First-principles data

Ba2ZrMnO6 (space group Fm-3m, no. 225) | r2SCAN meta-GGA | largest spin moment on one atom: 2.850 μB
β-cristobalite SiO2 (space group I-42d, no. 122) | WC | formation energy: -2.78 eV/atom; vs measured: SiO2 (α-tridymite): formation enthalpy = -909.06 kJ/mol (298 K)
Li2SrGa2 (space group I4/mmm), +1% biaxial strain in the (001) plane | GGA-PBEsol | volume: 21.7 Å³/atom
ordered MgI0.25Br1.75 (space group Cm, no. 8) | GGA-PBE | computed band gap: 2.88 eV